Calculated properties

Compound	Space group	Functional	Remark	Result
hexagonal CsAlSi	P63/mmc, no. 194	LDA	-	lowest q = 0 optical phonon frequency ν_opt (minus sign if imaginary) 38.85 1/cm
CuGa3P2Se2	P-4m2	WC	without LO-TO splitting	highest optical phonon frequency at Γ 363 1/cm